Calculated properties

According to r2SCAN, La on Hf's site in a stack of monoclinic HfO2(010) between Pt(111) electrodes (10.5 Å from the electrode's outer plane at interface 2, in the monoclinic HfO2, at a site bonded to 7 O, 9.4×10¹³ per cm²) (remark: one site in one model) has a charge state at the electrode Fermi level of -1 e, a number of electrons donated to the metal gate by the defect, Bader partitioning of -0.37, an atoms-in-molecules (AIM) net charge on the lanthanum atom of 2.14 e and a shortest interatomic distance from the La atom to a bonded neighbor, O of 2.25 Å.
At the r2SCAN level, N-substituted O site in an a-HfO2 stack with TiN(001) electrodes on both sides and 5.2 more O per square nanometre (amorphous HfO2 region, 4.7 Å away from the last atomic plane of the electrode at interface 1, bonded to 3×Hf, 8.6×10¹³ cm⁻²) (remark: one site in one model) shows a charge state at the electrode Fermi level of -1 e, a number of electrons donated to the metal gate by the defect, Bader partitioning of -0.30, an atoms-in-molecules (AIM) net charge on the nitrogen atom of -1.74 e and a shortest interatomic distance from the N atom to a bonded neighbor, Hf of 2.08 Å.